{"formula": "one K atom on a free-standing trigonal-prismatic (1H) MoSe2 monolayer missing one Se atom from its upper face", "case": "where it lands from below", "xc": "r2SCAN+rVV10", "remark": "this method missed its lab check", "height above the sheet's mid-plane [Å]": -4.18}